We ran r²SCAN+rVV10 on PrTh3As4 (space group Cmmm, orthorhombic) and found that its elongation of the equilibrium shape is 1, its flatness of the equilibrium shape is 1.009, its share of the equilibrium shape on its main form of face is 66 %, its mean surface energy of the equilibrium shape is 1.01 J/m², its formation energy of a 5 nm particle is -1.406 eV per atom and its sphericity of the equilibrium shape is 0.81.